DFT results

With DFT-PBEsol, we obtain for Sc<sub>2</sub>Ti<sub>3</sub>N<sub>4</sub> (scandium titanium nitride) (space group P-3m1) (-1% biaxial strain in the (0001) plane) a D(E) averaged from about 0.2 eV below to about 0.2 eV above E<sub>F</sub> of 0.461 states/eV per atom, a ΔE vs. the undeformed cell of 3.554 meV per atom and an average in-plane stress (tensile positive) of -5.005 GPa. With HISS+SOC, we obtain for Sn3Ti3CoSeS (space group P-6) a D(E) averaged from about 0.2 eV below to about 0.2 eV above E<sub>F</sub> of 0.475 states/eV per atom. Calculations on SrCuGe<sub>3</sub> (strontium copper germanide) (space group I4mm) with BEEF-vdW yield a D(E) averaged from about 0.2 eV below to about 0.2 eV above E<sub>F</sub> of 0.263 states/eV per atom. Calculations on TaPd<sub>3</sub>Si<sub>5</sub> (tantalum palladium silicide) (space group Imm2) (on the lattice of TaNi3Si5) with DFT-r2SCAN yield a D(E) averaged from about 0.2 eV below to about 0.2 eV above E<sub>F</sub> of 0.445 states/eV per atom. Calculations on the Mg-Zr-Zn compound MgZrZn (space group P4/nmm) with SOGGA11 yield a D(E) averaged from about 0.2 eV below to about 0.2 eV above E<sub>F</sub> of 0.613 states/eV per atom. With PBEsol+SOC, we obtain for LaNd<sub>2</sub>SnO (lanthanum neodymium tin oxide) (space group P4/mmm) (remark: doubtful: the cells may be in different spin or electronic states, so their differences needn't come from the stated change) a D(E) averaged from about 0.2 eV below to about 0.2 eV above E<sub>F</sub> of 3.080 states/eV per atom, a maximum local spin moment of 3.234 μ_B and a maximum absolute m<sub>orb</sub> over all atomic sites of 2.384 μ_B. Calculations on the Nb-Ag compound Nb<sub>4</sub>Ag (space group I4/m) (on the lattice of Mo4Ag) with DFT-PBEsol yield a D(E) averaged from about 0.2 eV below to about 0.2 eV above E<sub>F</sub> of 0.928 states/eV per atom, a Voigt–Reuss–Hill shear modulus of 74.90 GPa, a polycrystalline Young's modulus (Hill) of 205.0 GPa, an elastic constant C<sub>11</sub> of 364.5 GPa, an elastic constant C<sub>12</sub> of 191.3 GPa and an elastic constant C<sub>13</sub> of 220.5 GPa. With PBEsol+SOC, we obtain for PdCo<sub>2</sub>PtGe<sub>2</sub> (palladium cobalt platinum germanide) (space group P3m1) a D(E) averaged from about 0.2 eV below to about 0.2 eV above E<sub>F</sub> of 0.771 states/eV per atom. With vdW-DF-cx, we obtain for CaIrPb2 (space group Cmcm) (-1% biaxial strain in the (001) plane) a D(E) averaged from about 0.2 eV below to about 0.2 eV above E<sub>F</sub> of 0.518 states/eV per atom. Calculations on WN (tungsten nitride) (space group I4<sub>1</sub>md) with HISS+SOC yield a D(E) averaged from about 0.2 eV below to about 0.2 eV above E<sub>F</sub> of 0.287 states/eV per atom and an average v<sub>F</sub> of 7.115 10⁵ m/s. Calculations on PbZn<sub>2</sub>SnS<sub>4</sub> (lead zinc tin sulfide) (space group Pmmm) with DFT-HSE06 yield a D(E) averaged from about 0.2 eV below to about 0.2 eV above E<sub>F</sub> of 0.137 states/eV per atom. With WC, we obtain for the V-Ru compound VRu<sub>3</sub> (space group I4/mmm) (on the lattice of VNi3) a D(E) averaged from about 0.2 eV below to about 0.2 eV above E<sub>F</sub> of 0.792 states/eV per atom and an average v<sub>F</sub> of 5.783 10⁵ m/s. With DFT (LDA), we obtain for the Ti-Ru-Co-Cu compound TiRuCoCu (space group Pmmm) a D(E) averaged from about 0.2 eV below to about 0.2 eV above E<sub>F</sub> of 0.957 states/eV per atom, an average v<sub>F</sub> of 2.821 10⁵ m/s, a spin polarization ratio near the Fermi energy of -27.77 %, a maximum local spin moment of 0.949 μ_B, a MAE (positive for easy axis) of 0.005 meV per atom and a K<sub>u</sub> of 0.063 MJ/m³. With DFT (LDA), we obtain for ScPd6Ge2 (space group P-62m) (on the lattice of ScPd6Sn2) a D(E) averaged from about 0.2 eV below to about 0.2 eV above E<sub>F</sub> of 0.361 states/eV per atom. With WC, we obtain for LiNiC<sub>2</sub>O<sub>6</sub> (space group R-3) a D(E) averaged from about 0.2 eV below to about 0.2 eV above E<sub>F</sub> of 0.438 states/eV per atom, a spin polarization ratio near the Fermi energy of 100 % and a maximum local spin moment of 0.911 μ_B. Calculations on the Pd-Ag compound Pd<sub>5</sub>Ag (space group C2/m) (+2% biaxial strain in the (001) plane, other dimensions held) with r²SCAN+D3(BJ)-ATM yield a D(E) averaged from about 0.2 eV below to about 0.2 eV above E<sub>F</sub> of 1.659 states/eV per atom, a ΔE vs. the undeformed cell of 13.98 meV per atom and an average in-plane stress (tensile positive) of 6.921 GPa. With DFT-r2SCAN, we obtain for the Sc-Pd-Ga compound Sc<sub>3</sub>Pd<sub>2</sub>Ga<sub>4</sub> (space group P-6) a D(E) averaged from about 0.2 eV below to about 0.2 eV above E<sub>F</sub> of 0.346 states/eV per atom. Calculations on the Mg-Y-Co compound Mg<sub>3</sub>Y<sub>2</sub>Co<sub>2</sub> (space group C2/m) with vdW-DF2 yield a D(E) averaged from about 0.2 eV below to about 0.2 eV above E<sub>F</sub> of 0.827 states/eV per atom. Calculations on IrCuO<sub>4</sub> (iridium copper oxide) (space group Cmmm) with r²SCAN+rVV10 yield a D(E) averaged from about 0.2 eV below to about 0.2 eV above E<sub>F</sub> of 0.428 states/eV per atom, a spin polarization ratio near the Fermi energy of 21.71 % and a maximum local spin moment of 0.670 μ_B. With DFT-PBEsol, we obtain for γ-MnS (at 0.5 GPa) (remark: not the ground state) a D(E) averaged from about 0.2 eV below to about 0.2 eV above E<sub>F</sub> of 0.508 states/eV per atom, an average v<sub>F</sub> of 1.895 10⁵ m/s, a spin polarization ratio near the Fermi energy of -47.07 %, a maximum local spin moment of 4.260 μ_B, a MAE (positive for easy axis) of -0.009 meV per atom and a K<sub>u</sub> of -0.072 MJ/m³. Experiment gives MnS (wurtzite, P63mc) at ambient pressure an ordered moment of 5 μB (for Mn). Calculations on the Fe-Ta-Ga compound FeTa<sub>2</sub>Ga<sub>2</sub> (space group P4/mbm) with DFT-r2SCAN yield a D(E) averaged from about 0.2 eV below to about 0.2 eV above E<sub>F</sub> of 0.432 states/eV per atom, a spin polarization ratio near the Fermi energy of -6.05 % and a maximum local spin moment of 2.679 μ_B. With optB88-vdW, we obtain for the Fe-Pt-Co-Ni compound Fe<sub>5</sub>PtCoNi<sub>3</sub> (space group P4mm) (+1.6% biaxial strain in the (001) plane) a D(E) averaged from about 0.2 eV below to about 0.2 eV above E<sub>F</sub> of 0.881 states/eV per atom, a spin polarization ratio near the Fermi energy of -57.52 % and a maximum local spin moment of 2.677 μ_B. With DFT-r2SCAN, we obtain for FeIr6Cu (space group P4/mmm) a D(E) averaged from about 0.2 eV below to about 0.2 eV above E<sub>F</sub> of 1.017 states/eV per atom, a spin polarization ratio near the Fermi energy of 1.29 % and a maximum local spin moment of 3.221 μ_B. With SCAN+rVV10, we obtain for Ca<sub>2</sub>Fe<sub>2</sub>N<sub>3</sub> (calcium iron nitride) (space group C2/m) (-2.4% uniaxial strain along [010]) a D(E) averaged from about 0.2 eV below to about 0.2 eV above E<sub>F</sub> of 0.646 states/eV per atom.